DFT results

Compound & Space group & System & Method & Result \\
\hline
ZnSbS & #31 & - & AM05 & density of states N(E) averaged over approximately EF ± 0.2 eV 0.117 states/eV per atom \\
α-Sr2VO4 & - & (001) in-plane biaxial strain of +1% & LDA & density of states N(E) averaged over approximately EF ± 0.2 eV 0.371 states/eV per atom; spin polarization near the Fermi level 78.65 %; highest spin moment of any atom 0.690 Bohr magnetons \\
Zr3SiSe & #63 & (001) in-plane biaxial strain of +0.8% & rSCAN & density of states N(E) averaged over approximately EF ± 0.2 eV 0.507 states/eV per atom \\
alpha-Ti & - & ε_[11-20] = -1%, uniaxial & AM05 & density of states N(E) averaged over approximately EF ± 0.2 eV 1.141 states/eV per atom; ⟨vF⟩ 2.675 10⁵ m/s; energy relative to the unstrained structure 1.014 meV/atom; σ_uniaxial (tensile > 0) -1.428 GPa \\
Ta2Nb3CN4 & #156 & using the Ta2W3CN4 cell parameters & r2SCAN & density of states N(E) averaged over approximately EF ± 0.2 eV 0.261 states/eV per atom \\
Pt5Al & #65 & - & PBEsol & density of states N(E) averaged over approximately EF ± 0.2 eV 0.817 states/eV per atom; VRH shear modulus G 86.53 GPa; Young's modulus (Voigt–Reuss–Hill average) 233.9 GPa; Poisson's ratio (Voigt–Reuss–Hill average) 0.352; polycrystalline P-wave velocity 4.482 km s⁻¹; transverse acoustic velocity vT in polycrystalline form 2.143 km s⁻¹ \\
ordered Sn0.5Ge2.5C & #35 & - & PBEsol & density of states N(E) averaged over approximately EF ± 0.2 eV 0.210 states/eV per atom \\
CaIn2Ga2 & P-3m1 & - & optB88-vdW & density of states N(E) averaged over approximately EF ± 0.2 eV 0.373 states/eV per atom \\